Calculated properties

Q: What does r²SCAN give for a neutral Ga-site vacancy (site 2 of 3) in orthorhombic Ga8RhSc2 [Cmmm, orthorhombic] (33-atom supercell)?
A: The density of states within about 0.4 eV of the Fermi energy is 0.325 states/eV per atom.